First-principles data

RbAgTe in P4/nmm / TPSSh / calculated band-gap energy: 1.53 eV